At the AFQMC on the volume (against r2SCAN) level, Rb₂LiAlF₆ (Fm3̄m) shows a correction by AFQMC to the volume of -1.5 %.

At the AFQMC on the volume (against r2SCAN+rVV10) level, zinc-blende BeS (F4̄3m) shows a correction by AFQMC to the volume of 0.0 %.

At the AFQMC on the volume (against r2SCAN) level, SrBi₂O₆ (P3̄1m) shows a correction by AFQMC to the volume of -1.7 %.

According to AFQMC on the volume (against r2SCAN), elpasolite (K₂NaAlF₆) has a correction by AFQMC to the volume of -0.5 %.

At the AFQMC on the volume (against r2SCAN) level, AlSiCN (P3m1) shows a correction by AFQMC to the volume of 0.7 %.

At the AFQMC on the volume (against r2SCAN) level, Bi(SO₄)F (C2/m) shows a correction by AFQMC to the volume of -1.4 %.

At the AFQMC on the volume (against r2SCAN) level, elpasolite Rb₂NaAlF₆ shows a correction by AFQMC to the volume of -1.2 %.

According to AFQMC on the volume (against r2SCAN), antiperovskite Mg3AsN (Pm-3m) has a correction by AFQMC to the volume of 0.5 %.